{"compound": "La3IrO7", "space_group": "Cmcm", "method": "r2SCAN", "ΔHf [eV per atom]": -2.86}